First-principles data

Crystal	Symmetry	Theory	Result
CaNi4Zn8	I4/mmm, No. 139	r2SCAN	Ni–Zn nearest-neighbor distance 2.47 Å; Ca–Zn nearest-neighbor distance 2.88 Å
AuLa6Se5	C2/m, No. 12	r2SCAN+rVV10	bare plasma frequency ωpl 2.08 eV; RMS Fermi velocity 2.98 ×10⁵ m/s; ρλ 36.5 ×10⁻¹⁶ Ω m²; minimum plasma frequency 1.84 eV; maximum Drude plasma frequency 2.27 eV; product of bulk resistivity and mean free path (ρ0λ) along the optimal axis 30.9 ×10⁻¹⁶ Ω m²
Al3La2SnZn4	P-4m2, No. 115	r2SCAN	principal EFG component Vzz at the La site 5.05 ×10²¹ V/m²; electric field gradient asymmetry η at the lanthanum nucleus 0.56; absolute value of eQV_zz/h at the lanthanum nucleus 25.2 MHz; highest NQR transition frequency for La 5.22 MHz; principal EFG component Vzz at the Sn site -11.6 ×10²¹ V/m²; electric field gradient asymmetry η at the tin nucleus 0.00
Al2Ru3Ti	P4/mmm, No. 123	r2SCAN	11 component of the elastic stiffness tensor in Voigt notation 384 GPa; 12 component of the elastic stiffness tensor in Voigt notation 141 GPa; 13 component of the elastic stiffness tensor in Voigt notation 146 GPa; 33 component of the elastic stiffness tensor in Voigt notation 380 GPa; 44 component of the elastic stiffness tensor in Voigt notation 99.9 GPa; 66 component of the elastic stiffness tensor in Voigt notation 126 GPa
C30H30Fe2N6O11	C2	r2SCAN+rVV10	electron occupation of the 2p subshell per carbon atom 2.7; occupied C 2p band center relative to the valence band maximum -5.71 eV; electron occupation of the 2p subshell per oxygen atom 4.7; occupied O 2p band center relative to the valence band maximum -3.52 eV
MnNiPd2	I4/mmm	r2SCAN	highest spin moment in any atom-centred sphere 4.07 Bohr magnetons
C18H18SiSn	P-1, No. 2	r2SCAN+rVV10	electron effective mass for density of states calculations 4.1 m₀; effective density of states in the conduction band at 300 K 2.1e+20 cm^-3; energy offset of the second conduction band from the first 0.00 eV; mh* 10 m₀; valence band DOS mass 11 m₀; NV (300 K) 9.3e+20 cm^-3
CaScF5	C2/c	r2SCAN	pressure coefficient of the band gap dE_g/dP 44.3 meV/GPa; theoretical hydrostatic deformation potential of the gap (dE_g/dlnV) -3.25 eV; theoretical direct-gap volume deformation potential aV -2.92 eV; bulk modulus 73.4 GPa
Ag2SrZn	Pnma, No. 62	r2SCAN	spectral extent of optical hyperbolicity 0.00 eV; average interband contribution to Im(ε) in the 800–2500 nm range 36
La2CuZn7	P-4m2	r2SCAN	reflectance at 450 nm 60 %; reflectance at 550 nm 60 %; reflectance at 633 nm 62 %; reflectance at 650 nm 63 %
C2La7Sn3	Cmmm, No. 65	r2SCAN	Bader volume averaged over La sites 25.0 Å^3; Bader volume averaged over Sn sites 46.1 Å^3; Bader volume averaged over C sites 17.4 Å^3
La2NaO6W	P21/c, No. 14	r2SCAN+U	Bader volume averaged over Na sites 7.3 Å^3; Bader volume averaged over La sites 18.4 Å^3; Bader volume averaged over W sites 9.4 Å^3; Bader volume averaged over O sites 13.9 Å^3
AuBr2GaI2	P1, No. 1	r2SCAN+rVV10 shifted to the HSE06 gap	principal index of refraction at λ = 589 nm with vibration direction 24° from c 2.03; refractive index at 589 nm in a direction 39° from the a axis 2.13; RI at 589 nm (vibration direction 48° from b) 2.31
As4GeSr3	Pnma, No. 62	r2SCAN+rVV10	formation energy per atom -1.0 eV atom⁻¹
C9H12ClCuN5O6	P-1, No. 2	HSE06	theoretical VBM–CBM gap 3.6 eV
BaGa2In6	P4/mmm, No. 123	r2SCAN	shortest Ga–Ga distance 2.56 Å; In–Ga nearest-neighbor distance 2.90 Å; shortest In–In distance 3.31 Å; Ba–Ga nearest-neighbor distance 3.54 Å
C24H30N6O6S2	P-1, No. 2	r2SCAN+rVV10	effective mass of electrons at an angle of 14° to [1−10] 17 m₀
CoCrCuF6	P-31c, No. 163	r2SCAN+U	m(Cu) -0.06 Bohr magnetons; m(Co) 2.64 Bohr magnetons; m(Cr) 2.49 Bohr magnetons; m(F) 0.04 Bohr magnetons
TlY2AgS4	Cmcm	r2SCAN	electron occupation of the 3p subshell per sulfur atom 4.8; occupied S 3p band center relative to the valence band maximum -2.75 eV
CoEuH6Na	F-43m, No. 216	r2SCAN	g(EF) 0.17 per eV per atom
DyLi4S8Tm3	R-3m, No. 166	r2SCAN	Bader volume averaged over Li sites 3.9 Å^3; Bader volume averaged over Dy sites 15.1 Å^3; Bader volume averaged over Tm sites 14.0 Å^3; Bader volume averaged over S sites 30.6 Å^3
C14H15N3O4S	P-1, No. 2	r2SCAN+rVV10	electron occupation of the 2p subshell per carbon atom 2.7; occupied C 2p band center relative to the valence band maximum -5.26 eV; electron occupation of the 1s subshell per hydrogen atom 0.7; occupied H 1s band center relative to the valence band maximum -5.76 eV; electron occupation of the 2p subshell per oxygen atom 4.4; occupied O 2p band center relative to the valence band maximum -4.11 eV
Bi3Br2O4Rb	Amm2, No. 38	r2SCAN shifted to the HSE06 gap	long-wavelength index of refraction 2.16; high-frequency dielectric constant 4.68; index of refraction n for 589 nm light 2.25; birefringence Δn at long wavelengths 0.147; birefringence at a wavelength of 589 nm 0.170; Abbe value 18
InSSc2	R-3m, No. 166	r2SCAN	imaginary part of the interband dielectric function at 3 eV 9.8; imaginary part of the interband dielectric function at 5 eV 8.3
Au2Ba8GaRh	Cmmm, No. 65	r2SCAN	formation energy per atom -0.4 eV atom⁻¹
CuMg2InSe4	Cm	r2SCAN+rVV10	electron effective mass along [010] 0.10 m₀; effective electron mass at 8° to the c direction 0.11 m₀; effective electron mass at 8° to the a* axis 0.21 m₀
Ag2I4Mn	P-42m, No. 111	r2SCAN+U+rVV10	total magnetic moment per atom 0.0 Bohr magnetons per atom
Nb12Sb3Ta	Pmmm, No. 47	r2SCAN	bare plasma frequency ωpl 1.85 eV; RMS Fermi velocity 2.24 ×10⁵ m/s; ρλ 35.4 ×10⁻¹⁶ Ω m²; minimum plasma frequency 1.79 eV; maximum Drude plasma frequency 1.88 eV; product of bulk resistivity and mean free path (ρ0λ) along the optimal axis 34.4 ×10⁻¹⁶ Ω m²
Au2BaMg4	P42/mnm, No. 136	r2SCAN	real part of the dielectric function at 633 nm -14; imaginary permittivity ε″ at 633 nm 18
GaY2Zn3	Pmm2, No. 25	r2SCAN	bulk modulus K 78 GPa
SnS2 (tin(IV) sulfide)	I-42d, No. 122	r2SCAN+rVV10	bulk modulus divided by modulus of rigidity 1.73; longitudinal wave speed cL 3.02 km s⁻¹; sound velocity vT (shear mode) 1.72 km s⁻¹; average sound speed v_avg 1.92 km s⁻¹; Debye temperature θD 190 K; minimum lattice thermal conductivity κ_min 0.40 W m-1 K-1
NNbSnTi2	Cmcm, No. 63	r2SCAN	bare plasma frequency ωpl 3.37 eV; RMS Fermi velocity 3.41 ×10⁵ m/s; ρλ 16.0 ×10⁻¹⁶ Ω m²; minimum plasma frequency 2.93 eV; maximum Drude plasma frequency 3.63 eV; product of bulk resistivity and mean free path (ρ0λ) along the optimal axis 14.3 ×10⁻¹⁶ Ω m²